{"compound": "BiLaO3(010)", "space_group": "P2_1/c, monoclinic", "system": "6.3 Å film", "method": "HISS+SOC", "electron affinity [eV]": 2.0}
{"compound": "lautite (CuAsS)", "space_group": "Pnma, orthorhombic", "system": "(110)-oriented surface, 7.1 Å film", "method": "HSE06", "ionization energy [eV]": 5.3}
{"compound": "IrCuAl2", "space_group": "Fm-3m", "system": "Pb substituting for Al, 1 in 16", "method": "optB88-vdW", "remark": "doubtful: it includes the strain energy of another functional's geometry", "substitution energy [eV]": 3.8}
{"compound": "AgHf6Sb2", "system": "(10-10)-oriented film, about 13 Å thick (on the ordered crystal's own axes), with Sc for the outermost Hf", "method": "PBEsol", "mean distance to the nearest neighbour [Å]": 2.819, "height between the outermost atoms [Å]": 11.66, "distance from a replaced site to the nearest atom of the rest of the film [Å]": 2.934}
{"compound": "RhTeBr", "system": "neutral Te-on-Br antisite in a sheet, 36-atom cell, from the pure elements", "method": "PBEsol", "remark": "doubtful", "formation energy [eV]": 1.2}
{"compound": "ZnAg4Pd5(110)", "space_group": "P4/mmm, tetragonal", "system": "4.0 Å film", "method": "r2SCAN", "work function [eV]": 4.7}
{"compound": "PtCoZr4", "space_group": "I422, tetragonal", "method": "LDA", "calculated band gap [eV]": 0.0}
{"compound": "RuLa2Ca", "space_group": "C2/m, monoclinic", "method": "rev-vdW-DF2", "density of states within about 0.2 eV of the Fermi level [states/eV per atom]": 0.762}
{"compound": "Fe5Cr4(110)", "space_group": "I4/mmm, tetragonal", "system": "11.8 Å film", "method": "PET-OMat-S (machine-learned potential)", "surface energy [J/m2]": 2.9}
{"compound": "Cr3AgO8", "space_group": "P-1", "system": "neutral Cu interstitial, 36-atom cell", "method": "r2SCAN", "largest shift of a host atom [Å]": 0.351}
{"compound": "FeW2B2", "space_group": "P4/mbm, tetragonal", "system": "substitutional Al impurity at the B site (Al(B)), 1 in 12", "method": "vdW-DF-cx", "density of states within about 0.4 eV of the Fermi level [states/eV per atom]": 0.541, "spin polarisation near the Fermi level [%]": -27.11, "net spin moment of the cell [μB]": 10.17, "largest spin moment on one atom [μB]": 1.699}
{"compound": "AgNi2Co2Nb", "space_group": "Imm2, orthorhombic", "method": "HSE06", "net magnetic moment [μB/atom]": 0.7}
{"compound": "ordered Sn0.6Si0.4", "space_group": "Imm2, orthorhombic", "method": "PET-OMAD-S (machine-learned potential)", "elastic Debye temperature [K]": 244.5}
{"compound": "HgRb2O2(110)", "space_group": "I4/mmm, tetragonal", "system": "11.6 Å film", "method": "HLE17", "electron affinity [eV]": 2.1}
{"compound": "ZrMg2O4", "space_group": "Fd-3m, cubic", "system": "neutral Mg monovacancy (V(Mg)), 28-atom cell, from the pure elements", "method": "PBEsol", "formation energy [eV]": 9.2}
{"compound": "Al2AgAu2Mg(10-10)", "space_group": "P-3m1, trigonal", "system": "3.9 Å film", "method": "r2SCAN", "density of states within about 0.2 eV of the Fermi level [states/eV per atom]": 0.333}
{"compound": "Al5Co2(11-20)", "space_group": "R-3m, rhombohedral", "system": "6.9 Å film", "method": "r2SCAN", "remark": "doubtful", "work function [eV]": 4.2}
{"compound": "ScTe(11-20)", "space_group": "P6_3/mmc, hexagonal", "system": "8.1 Å film", "method": "SevenNet-l3i5 (machine-learned potential)", "surface energy [J/m2]": 0.5}
{"compound": "Fe8CrNb3", "space_group": "Cm, monoclinic", "system": "substitutional Au impurity at the Fe site (Au(Fe)) (site 1 of 4), 1 in 24", "method": "HSE06", "remark": "doubtful: the cell isn't fully relaxed", "density of states within about 0.4 eV of the Fermi level [states/eV per atom]": 0.529, "spin polarisation near the Fermi level [%]": -11.84, "net spin moment of the cell [μB]": 12.79, "largest spin moment on one atom [μB]": 3.839}
{"compound": "CoHfGe(001)", "space_group": "Pnma, orthorhombic", "system": "14.2 Å film", "method": "PBEsol", "surface energy [J/m2]": 2.7}
{"compound": "Fe7Zr6(10-11)", "space_group": "R-3m, rhombohedral", "system": "4.2 Å film", "method": "PBEsol", "mean distance to the nearest neighbour [Å]": 2.452, "distance between the film's outermost nuclei [Å]": 3.827, "shortest distance between two atoms [Å]": 2.266}
{"compound": "AlPSiS", "system": "neutral Si monovacancy (V(Si)) in a sheet, 48-atom cell", "method": "HSE12s", "calculated widest gap near the Fermi level [eV]": 1.561, "calculated gap between filled and empty levels [eV]": 0.690, "net spin moment of the cell [μB]": 2, "largest spin moment on one atom [μB]": 0.209}
{"compound": "Hf3Cu2Zn3", "space_group": "P-62m", "system": "Ag substituting for Cu, 1 in 6", "method": "r2SCAN+rVV10", "substitution energy [eV]": 0.9}
{"compound": "Ga2ZnV(100)", "space_group": "I-4m2, tetragonal", "system": "9.1 Å film", "method": "PBEsol", "density of states within about 0.2 eV of the Fermi level [states/eV per atom]": 0.736, "spin polarisation near the Fermi level [%]": -2.19, "largest spin moment on one atom [μB]": 1.597}
{"compound": "Cr3Si-type PtTi3", "system": "substitutional Ag impurity at the Pt site (Ag(Pt)), 1 in 8", "method": "r2SCAN", "density of states within about 0.4 eV of the Fermi level [states/eV per atom]": 1.161}
{"compound": "In2GaAl3As6", "space_group": "P31m", "system": "neutral In-on-Al antisite, 36-atom cell, from the pure elements", "method": "r2SCAN", "formation energy [eV]": 0.5}
{"compound": "delafossite AgYbO2", "system": "neutral Yb monovacancy (V(Yb)), 28-atom cell", "method": "r2SCAN+D3(BJ)", "density of states within about 0.4 eV of the Fermi level [states/eV per atom]": 1.899}
{"compound": "MoCrP4", "space_group": "Cm", "method": "HSEsol", "volume [Å³/atom]": 13}
{"compound": "KNa2Au3P2", "space_group": "R-3m", "method": "PBEsol+D3(BJ)", "remark": "doubtful: it includes the strain energy of another functional's geometry", "formation energy [eV/atom]": -0.4}
{"compound": "Co6Hf2B(111)", "space_group": "Fm-3m, cubic", "system": "12.9 Å film", "method": "r2SCAN", "density of states within about 0.2 eV of the Fermi level [states/eV per atom]": 0.494, "spin polarisation near the Fermi level [%]": -51.26, "largest spin moment on one atom [μB]": 1.309}
{"compound": "PtIrBa6", "space_group": "R-3, rhombohedral", "method": "HSE06", "remark": "doubtful: it includes the strain energy of another functional's geometry", "formation energy [eV/atom]": -0.4}
{"compound": "HgAg2GeTe4(100)", "space_group": "I-42m, tetragonal", "system": "15.8 Å film", "method": "r2SCAN", "surface energy [J/m2]": 0.3}